We ran DD-PBE0 on HSE06 geometries on antisite N on the Si sublattice ($\mathrm{N_{Si}}$) in beta-silicon nitride (space group P6$_3$/m) (charge +2, spin 1/2, about Cs symmetry, nucleus: Si with 4 N at 1.72 to 1.73 Å, 1.72 Å from the atom with the most spin, the higher in isotropic coupling's size of 2 such) (remark: the isotropic part lacks core polarization) and found that its isotropic HFCC of ²⁹Si is 32.2 MHz and its b(²⁹Si) (A∥ = a + 2b) is 0.53 MHz.
We ran PBE0-D3(BJ)//ωB97X-D3(BJ) on the gas-phase dissociation As(OEt)3 → As(OEt)2 + OEt (remark: not checked against measurements; a structure keeps a stray imaginary mode) and found that its bond dissociation energy at 0 K is 3.10 eV.
We ran transition-state theory on r2SCAN+rVV10 (no better than guessing on published processes) on the initial uptake of HfCl4 after the inhibitor iodoethane (100 Pa; a full layer wherever it stays) on Ru(0001) (clean) vs. a-HfO$_2$ (6.7 OH nm⁻²) (precursor at 10 Pa) (remark: this method missed its lab check on sticking probabilities; first steps on ideal surfaces, not a film's selectivity; one patch of a glass that a learned potential made; the limits are for a further step that takes 1 s or no time; this approach missed its lab check on selectivity; uptake on HfO2 may be too high; uptake on Ru(0001) may be too high) and found that its minimum log10 ratio of the uptake rate on Ru(0001) to that on HfO$_2$ at 250 °C is -10.7, its minimum log10 ratio of the uptake rate on Ru(0001) to that on HfO$_2$ at 350 °C is -11.1, its upper limit of log10 of the uptake rate on Ru(0001) over that on HfO$_2$ at 250 °C is -8.6 and its upper limit of log10 of the uptake rate on Ru(0001) over that on HfO$_2$ at 350 °C is -7.3.
We ran rev-vdW-DF2 on P2 adsorbed on Si-terminated CoSi2(111) (remark: some starts fell apart, so it may be short-lived) and found that its closest P(ads)–Co(surf) contact is 2.36 Å, its closest P(ads)–Si(surf) contact is 2.36 Å and its P–P bond length in the adsorbate is 2.34 Å.
We ran LAK on r2SCAN geometries on an In atom (bonded to 5 O; to 6 O without the defect; 2.41 Å from the defect) at an O vacancy (charge +2; the missing O was bonded to 3 In and 1 Ga; nearest metals In at 2.4 Å, In at 2.4 Å, In at 2.7 Å, Ga at 3.0 Å and Ga at 3.5 Å) in amorphous oxide of In and Ga in the atomic ratio 3:1 (remark: such values missed their lab check, which had only other elements; a learned potential made the glass; includes a lasting rearrangement of the glass) and found that its ¹¹⁵In quadrupolar coupling constant C_Q is -240 MHz.
We ran LAK on r2SCAN geometries on an O atom (bonded to 3 Zn; 2.97 Å from the defect) at an O vacancy holding two H (charge +2; as one H on metal and a hydroxyl; the missing O was bonded to 2 Ga and 1 Zn; nearest metals Ga at 1.7 Å, Ga at 2.1 Å, Zn at 2.2 Å, Zn at 3.3 Å and Zn at 3.5 Å) in amorphous oxide of Ga and Zn in the atomic ratio 1:1 (remark: such values missed their lab check; a learned potential made the glass) and found that its nuclear quadrupole coupling constant C_Q of ¹⁷O is 4.52 MHz.
When the gas-phase abstraction SnCl2 + SiH3 → SnCl + SiH3Cl is calculated with PBE0-D3(BJ)//ωB97X-D3(BJ) (remark: the same calculation in ωB97M-V missed its lab check on activation energies), the 298 K activation enthalpy for the doublet channel measured from the separated-reactant asymptote is -44.7 kJ/mol.
When the gas-phase reaction MoO2Br2 + HOSiH2OSiH2OH → MoO2(OSiH2OSiH2OH)Br + HBr (second reactant: a molecular model of a pair of neighbouring silanols; surface modeled: silica) is calculated with transition-state theory with Eckart tunneling on ωB97M-V//ωB97X-D3(BJ) (remark: not checked against measurements; a proton relay through the neighboring OH wasn't searched, and can be far lower; another of the model's groups binds in the highest saddle, which may lie too low), the log₁₀[k$_∞$(100 °C)/(cm³ molec⁻¹ s⁻¹)] is -17.3, the log₁₀[k$_∞$(200 °C)/(cm³ molec⁻¹ s⁻¹)] is -17.2, the log₁₀[k$_∞$(300 °C)/(cm³ molec⁻¹ s⁻¹)] is -17.1 and the log₁₀[k$_∞$(400 °C)/(cm³ molec⁻¹ s⁻¹)] is -17.0.
When HfCl4 adsorbed on a full inhibitor layer of butanethiol (bound by BuSH → C4H9S* + ½ H2; 5.4 per nm²), less one molecule per cell, on clean Pt(111) (1.67 nm² cell) is calculated with r2SCAN+rVV10, the closest Hf···H contact, Hf of the molecule to H of an inhibitor is 2.87 Å, the vertical distance of the precursor's Hf above the undisturbed layer's highest heavy atom is 2.2 Å and the Bader charge of the adsorbate is 0.01 e.
We ran TASK on r2SCAN geometries on 4H-SiC (space group P6₃mc) in which Ge replaces 6.25% of the Si atoms (3.0×10²¹ cm⁻³) (periodic array of neutral dopants, site beside 4 C (hexagonal), at the undoped r2SCAN lattice, site symmetry 3m, no spin-orbit coupling) (remark: not checked against measurements; another form is close in energy, and other methods may prefer it; other states lie between the host-like edges) and found that its computed lowest unoccupied minus highest occupied band energy in the doped supercell over the k-point set is 2.928 eV.
When tetrakis(dimethylamido)hafnium adsorbed on a full inhibitor layer of (dimethylamino)trimethylsilane (bound by SiMe3(NMe2) + H* → SiC3H9* + C2H7N; 2.5 per nm²), less one molecule per cell, on disordered RuO2 layer on Ru(0001), with 3.8 OH per nm² (a model of ruthenium's native oxide) (1.57 nm² cell, gas at 10 Pa) is calculated with transition-state theory on optB88-vdW//r2SCAN+rVV10 (remark: not checked against measurements; its electronic state is in doubt; one patch of a glass that a learned potential made; with estimated vibrations), the log10 θ$_{mol}$,eq (fractional, non-reactive) at 250 °C is -4.0.
We ran PBEsol with a finer k-mesh on r2SCAN+rVV10 geometries on a short-circuited W(110)/Hf$_{0.5}$Zr$_{0.5}$O$_2$(001)/W(110) capacitor with a polar Pca2_1 film (8 cation planes thick, ordered alloy, bcc W strained to fit the film, abrupt single-domain model, polarization counted from cubic fluorite, with 1/2 H added for each outermost cation at its top interface, polarized toward the top interface) (remark: not checked against measurements; includes any change in the interface's reconstruction) and found that its energy change from the stoichiometric interface (relative to H2 at 0 K, uncorrected) is -0.71 eV per H added.